Calculations on Pb4SnS2Se3 in R-3m, no. 166 with HSE06 hybrid DFT yield a lattice parameter a of 4.284 Å, a lattice parameter c of 52.50 Å, a volumetric mass density of 7.453 g/cm³ and a mean distance to the closest neighbouring atom of 3.008 Å.
With DFT (PBEsol), we obtain for IrCu4Ag in P3m1, no. 156 ([11-20] axis strained uniaxially by +2%) (remark: doubtful: the average over energy may be far from the value at the Fermi level itself, and can even change the other way) a density of states within about 0.2 eV of the Fermi energy of 0.534 states/eV per atom.
Calculations on Zr4GeC2Se in P-6m2, no. 187 with r2SCAN meta-GGA yield a volumetric mass density of 6.775 g/cm³, a mean distance to the closest neighbouring atom of 2.455 Å, a lattice parameter a of 3.414 Å, a lattice parameter c of 13.12 Å and a mean bond length between the Ge site and its 12 nearest neighbours of 3.158 Å.
Calculations on perovskite CaTiO3 in Pnma, no. 62 with DFT (PBEsol) yield a ΔHf of -3.3 eV atom⁻¹. Experimentally, it has a formation enthalpy of -1660.6 kJ/mol, or -3.4422 eV/atom (298 K).
Calculations on MoCo3SiGe3 in P1, no. 1 (pressure: 7.5 GPa) with BEEF-vdW yield an average volume per atom of 13 A^3/atom.
With TM, we obtain for Ni2Ag3Cu2 in C2/m, no. 12 a density of states within about 0.2 eV of the Fermi energy of 0.506 states/eV per atom.
With r2SCAN meta-GGA, we obtain for TaWCo2 in P21/m, no. 11 a mean bond length between the W site and its 7 nearest neighbours of 2.544 Å.
With DFT-LDA, we obtain for SnO2 in P21/c (remark: doubtful) a harmonic mean of the directional hole effective masses of 3.410 m_0.
With MN12-SX, we obtain for Sr3GeO in Pnma, no. 62 (pressure: 6 GPa) a calculated Eg of 0.6 eV.
Calculations on GaAlSe2 in P-6m2, no. 187 (biaxial ε∥ = -3%, (0001) plane) with DFT-LDA yield an average electron effective mass of 0.61 m_0.
Calculations on SnNi3S4 in P-43m with DFT-LDA yield an average volume per atom of 16 A^3/atom.
With DFT (PBEsol), we obtain for BaSrNb4O12 in P2/m, no. 10 (biaxial ε∥ = +1.2%, (100) plane) (remark: doubtful) a harmonic mean of the directional hole effective masses of 1.717 m_0.
With HSE06+BSE, we obtain for NaLaZr2O6 in R3, no. 146 ([1-100] axis strained uniaxially by -2.25%) (remark: doubtful) an exciton binding energy (lowest direct state) of 0.637 eV, a lowest dipole-allowed exciton energy of 5.057 eV and a 589 nm refractive index with excitonic contributions included of 2.174.
Calculations on CoNiSi2 in P21, no. 4 (biaxial ε∥ = +3.6%, (010) plane) with r2SCAN meta-GGA yield an average in-plane normal stress (+ tensile, − compressive) of 11.85 GPa.
With B3PW91, we obtain for SnO in Pmn21 (+2.25% shear strain between [100] and [001]) a calculated smallest valence-to-conduction band gap at the same k-point of 3.227 eV. In experiments on unstrained SnO (P4/nmm), the smallest direct gap is 2.5 eV.
Calculations on W2AlInS8 in C2/m, no. 12 (ordered C2/m structure with 100% unlike-atom pairs) with B1WC yield a calculated Eg of 0.9 eV.
Calculations on Co3Si in P63/mmc with GFN1-xTB (tight binding) yield an average volume per atom of 10 A^3/atom.
With r2SCAN meta-GGA, we obtain for Sc2Re2BC2 in P1, no. 1 a ΔHf of -0.5 eV atom⁻¹.
Calculations on MgCd7S5Se3 in P3m1, no. 156 with SevenNet-0 (machine-learned potential) (remark: without LO-TO splitting) yield a highest Γ-point phonon frequency of 322 cm⁻¹.
Calculations on RbCuCoTe2 in I-4m2, no. 119 (cell parameters taken from RbCuMnTe2) with r2SCAN meta-GGA yield a total magnetic moment per atom of 0.6 μB per atom.
Calculations on Cu2RhCl6 in R-3, no. 148 with rVV10 yield an average volume per atom of 21 A^3/atom.
With r2SCAN meta-GGA, we obtain for NaMnPO5 in P-1, no. 2 (shear strain of +1.5% between the [001] and [010] directions) (remark: doubtful) an average electron effective mass of 2.24 m_0.
With SevenNet-l3i5 (machine-learned potential), we obtain for CrCo2Se4 in C2/m a G_Hill of 39.96 GPa, an E_VRH of 102.8 GPa, a Poisson's ratio (Voigt–Reuss–Hill average) of 0.287, a polycrystalline P-wave velocity of 4.500 km s⁻¹, a polycrystalline shear wave velocity of 2.461 km s⁻¹ and a θD from elastic constants of 314.9 K.
Calculations on C4H9NO4Se in Pc (+0.8% biaxial strain in the (001) plane) with DD-r²SCANH yield a calculated smallest valence-to-conduction band gap at the same k-point of 7.367 eV.